Simulation summary

## K$_{2}$HF (space group #123), substitutional barium on the potassium site (next to 4 F and 2 H), 1 in 16
DFT (PBEsol) results
remark: doubtful: the moment doesn't fit the electron count, so bands are partly filled on this k-mesh
net spin magnetic moment per cell: 0.704 μB
largest atomic spin magnetic moment: 0.078 μB

## RuCuAl (space group F-43m), Rh substituting for Ru, 1 in 8
r2SCAN meta-GGA results
remark: doubtful
net spin magnetic moment per cell: 0.906 μB

## VOF (space group #62), substitutional nitrogen on the oxygen site, 1 in 8
DFT (PBEsol) results
net spin magnetic moment per cell: 15 μB
largest atomic spin magnetic moment: 1.643 μB

## Rb2LiAlH6 (space group P-3m1), neutral F interstitial, 60-atom cell
DFT-LDA results
remark: doubtful: the moment doesn't fit the electron count, so bands are partly filled on this k-mesh
net spin magnetic moment per cell: 0.890 μB
largest atomic spin magnetic moment: 0.078 μB

## ScCuZrSe$_{4}$ (space group #74), substitutional titanium on the scandium site, 1 in 4
OFR2 results
remark: doubtful: the moment doesn't fit the electron count, so bands are partly filled on this k-mesh
net spin magnetic moment per cell: 0.671 μB
largest atomic spin magnetic moment: 0.456 μB

## MgZn$_{2}$O$_{3}$ (space group #11), substitutional lithium on the magnesium site, 1 in 4
r2SCAN meta-GGA results
net spin magnetic moment per cell: 0.983 μB
largest atomic spin magnetic moment: 0.096 μB

## YbNi$_{4}$Cd (space group #216), substitutional copper on the nickel site, 1 in 16
HSE06 hybrid DFT results
remark: doubtful
net spin magnetic moment per cell: 5.74 μB

## MgAgCl$_{3}$ (space group #148), neutral vacancy on the silver sublattice, 40-atom cell
RS-DDH results
net spin magnetic moment per cell: 1 μB

## La$_{2}$Cl$_{5}$At (space group #6), neutral vacancy on the astatine sublattice, 32-atom cell
r2SCAN meta-GGA results
net spin magnetic moment per cell: 1 μB
largest atomic spin magnetic moment: 0.188 μB

## RhBO3 (space group R-3c), Ru substituting for Rh, 1 in 8
mBJ results
net spin magnetic moment per cell: 1 μB
largest atomic spin magnetic moment: 0.848 μB

## Cs$_{2}$SeF$_{2}$Cl$_{4}$ (space group #139), substitutional antimony on the selenium site, 1 in 4
r²SCAN+D3(BJ)-ATM results
net spin magnetic moment per cell: 1 μB
largest atomic spin magnetic moment: 0.175 μB

## CaAl$_{2}$Te$_{4}$ (space group #97), substitutional antimony on the tellurium site, 1 in 16
r2SCAN meta-GGA results
net spin magnetic moment per cell: 0.999 μB
largest atomic spin magnetic moment: 0.281 μB